rev-vdW-DF2 gives Al4Hf2ZrC6 (R3m) a density of states within about 0.4 eV of the Fermi level of 0.132 states/eV per atom.

hybrid DFT (HSE06) gives a neutral Zr-on-Co antisite in Zr3Co2In3 (P31m) (24-atom cell, from the pure elements) (remark: doubtful: it includes the strain energy of another functional's geometry) a formation energy of 2.2 eV.

DFT-PBEsol gives neutral antisite magnesium on the manganese sublattice (MgMn) in Li2MgMnF6 (R3) (40-atom cell) a net spin moment of the cell of 15 μB and a largest spin moment on one atom of 4.311 μB.

revPBE0 gives In2GaAlN4 (Amm2) a calculated widest gap near the Fermi level of 2.518 eV and a calculated gap between filled and empty levels of 2.518 eV.

DFT-PBEsol gives a (010)-oriented ZrNbSi surface (Pnma) (7.2 Å film) a density of states within about 0.2 eV of the Fermi level of 0.796 states/eV per atom.

HISS+SOC predicts that a (11-20)-oriented MgPb3S2Se2 surface (R3m) (6.2 Å film) has an ionization energy of 5.1 eV.

DFT-PBEsol gives a lead atom occupying an indium lattice site (PbIn) (site 2 of 8) in In8N5As3 (P3m1) (1 in 24) a density of states within about 0.4 eV of the Fermi level of 0.147 states/eV per atom.

r2SCAN+rVV10 predicts that a germanium atom occupying an indium lattice site (GeIn) in B2 RhIn (1 in 16) (remark: doubtful: it includes the strain energy of another functional's geometry) has a substitution energy of 0.7 eV.

r2SCAN+D3(BJ)-ATM gives a neutral magnesium monovacancy (VMg) (next to 6 Ga and 6 Mg) in Mg2Ga (R32) (24-atom cell, Ga-rich) (remark: doubtful: it includes the strain energy of another functional's geometry) a formation energy of 0.3 eV.

SOGGA predicts that a neutral arsenic interstitial (As_i) in CsZnAs (P-6m2) (36-atom cell) has a calculated widest gap near the Fermi level of 0.462 eV and a calculated gap between filled and empty levels of 0.000 eV.

hybrid DFT (HSE06) predicts that SrCuBi (P-6m2) has a calculated band gap of 0.0 eV.

r2SCAN+D4 gives a two-dimensional crystal of Bi2S2Se (R-3m) (2 layers) a cleavage energy of 0.2 J/m².